First-principles data

anti-Ruddlesden–Popper Bi2Ca4O, +0.5% [100] uniaxial strain / HSE06 hybrid DFT / electron effective mass: 0.24 mₑ
triclinic C6H6Cl2N2O [P-1] / N12 / electron effective mass: 4.32 mₑ
tetragonal CaSb2O4 [I4/mmm], lattice parameters set to CaIn2O4 values / r2SCAN meta-GGA / electron effective mass: 0.34 mₑ
orthorhombic AlMg2SbN4 [Pmn21], -1.5% [001] uniaxial strain / DFT (PBEsol) / electron effective mass: 0.22 mₑ
Ge5Si2 [R3m], at 4.5 GPa / r2SCAN meta-GGA / electron effective mass: 0.26 mₑ
Ga2STe2 [Imm2], -0.75% biaxial strain in the (100) plane / optB88-vdW / electron effective mass: 0.16 mₑ
orthorhombic CSe [Pnma] / r2SCAN+rVV10 / electron effective mass: 1.07 mₑ
tetragonal ZrSr2O2S2 [I4/mmm] / r2SCAN meta-GGA / electron effective mass: 0.80 mₑ
BaCaMnO4 [I4mm], +1.5% uniaxial strain along [001] / HSE06 hybrid DFT (remark: doubtful) / electron effective mass: 0.44 mₑ
monoclinic C10H8N2Te2 [P21/c] / MS0 / electron effective mass: 1.97 mₑ
R-niobia, uniaxial ε_[001] = +2.4%, ε⊥ = 0 / vdW-DF3-opt1 / electron effective mass: 0.72 mₑ [experiment: Nb2O5 (α): electron mass 4 m_e (oxygen-deficient, n-type, Seebeck effect)]
orthorhombic indium orthovanadate [Cmcm], (001) in-plane biaxial strain of +3%, no out-of-plane cell relaxation / DFT (PBEsol) / electron effective mass: 1.94 mₑ
monoclinic NbTaLu2N4O2 [Pm] / HSE06 hybrid DFT / electron effective mass: 1.50 mₑ
orthorhombic Ti2ZrBa3O9 [Pmm2] / DFT-LDA / electron effective mass: 0.67 mₑ
beta-germanium(IV) nitride [P63/m], sheared by +1.2% between the [1-100] and [11-20] axes / DFT (PBEsol) / electron effective mass: 0.24 mₑ
triclinic Ag2SrBaO8 [P1], lattice parameters set to BaSrCu2O8 values / r2SCAN meta-GGA (remark: doubtful) / electron effective mass: 2.32 mₑ
orthorhombic antimony(III) sulfide, sheared by +0.75% between the [001] and [010] axes / r2SCAN+rVV10 / electron effective mass: 0.40 mₑ
SrPbW2O8 [I-4], on the lattice of BaSrW2O8 / HSE06 hybrid DFT / electron effective mass: 1.18 mₑ
cubic LiRb2AsF6 [Fm-3m], -2.4% [001] uniaxial strain / HSE06 hybrid DFT (remark: doubtful) / electron effective mass: 1.38 mₑ
CdAuF5 [P-1], -0.75% biaxial strain in the (001) plane / DFT (PBEsol) / electron effective mass: 3.20 mₑ
triclinic C4H4GaI3N2 [P-1] / r2SCAN+D3(BJ) / electron effective mass: 5.01 mₑ
SnWS4 [R3m] / HSE06 hybrid DFT / electron effective mass: 0.38 mₑ
triclinic C6H12Cl2HgN4Te3 [P-1] / r2SCAN+rVV10 / electron effective mass: 1.97 mₑ
orthorhombic HfAl2PbO6 [Amm2] / DFT (PBEsol) / electron effective mass: 0.73 mₑ